Simulation summary

freestanding (100)-oriented monoclinic HfO2 (P21/c) thin film with a thickness of 6 cation layers, H2O adsorbed on both faces, 2 per 27 Å² on each; r2SCAN+rVV10 (remark: not checked against measurements); relative change in interlayer spacing from the bulk value for cation layers 1 and 2 (layer 1 at the surface, mean of the two faces): 0.8 %; relative change in interlayer spacing from the bulk value for cation layers 2 and 3 (layer 1 at the surface, mean of the two faces): 0.0 %; relative change in interlayer spacing from the bulk value for cation layers 3 and 4 (layer 1 at the surface, mean of the two faces): 0.2 %
a-InGaZnO4 at a low density of 5.53 g/cm³, Ga atom (neighbours O at 1.79, 1.85, 1.86 and 1.88 Å; nearest metal Ga at 2.99 Å; 2.33 Å from the defect) at interstitial H (charge +1; as a hydroxyl; nearest metals Ga at 2.3 Å, Zn at 2.6 Å, Zn at 2.7 Å, Ga at 2.9 Å and In at 3.1 Å); DFT-r2SCAN (remark: not checked against measurements; a learned potential made the glass; without the cell's charged background, about 0.2 eV higher per unit of positive charge; with the core hole its sign may differ); initial-state Ga 1s binding energy relative to the average for gallium in the defect-free film: 0.51 eV; Ga 1s binding energy shift in the initial-state approximation, relative to the same atom without the defect: 0.77 eV
low-cristobalite SiO2 (101) facet terminated by single silanols at 4.9/nm², O atom (in a molecule with no bond to the surface; bonded to S) of intact adsorbed MeSO3H, areal coverage of 0.61 per square nanometer; r2SCAN on r2SCAN+rVV10 geometries; Bader effective charge of oxygen in the ground state: -1.31 e; Q_Bader of O (final state, incl. core-hole charge): -0.71 e; number of electrons gained by the adsorbate on core-hole formation from Bader analysis, which overestimates the charge transfer: 0.07
bare Ru(0001), bis(ethylcyclopentadienyl)ruthenium adsorbed on a full inhibitor layer of trimethylamine (bound by NMe3 → C3H8N* + ½ H2; 3.2 per nm²), less one molecule per cell,, 1.57 nm² cell; optB88-vdW//r2SCAN+rVV10 (remark: not checked against measurements); molecular E_ads, negative for exothermic adsorption: -1.09 eV
cyclo[CH2CH2CHCHCH] adsorbed on Mo(111); optB88-vdW//rev-vdW-DF2 (remark: the same calculation in rev-vdW-DF2 missed its lab check); ΔE_form (ref. CH4(g) and H2(g)): 3.52 eV
diamond cubic Si (Fd-3m), vacancy of Si next to interstitial F, charge -1, spin 1, about C3v symmetry, nucleus: Si with 4 Si at 2.36 to 2.37 Å, 2.36 Å from the atom with the most spin, mean of 6 alike; DFT-HSE06 (remark: rough, as it's sensitive to the k-mesh; the isotropic part lacks core polarization); smallest-magnitude principal value of the ²⁹Si hyperfine tensor: -3.16 MHz; intermediate-magnitude principal value of the ²⁹Si hyperfine tensor: -3.96 MHz; ²⁹Si HF tensor principal value Aii (largest in magnitude): -8.56 MHz
the reaction Ru(dmbd)* → Ru* + dmbd* on Al-terminated RuAl(100), dmbd: 2,3-dimethylbutadiene; optB88-vdW//rev-vdW-DF2 (remark: this method puts whole depositions too far uphill); energy change of the surface reaction, each species adsorbed on its own: 0.53 eV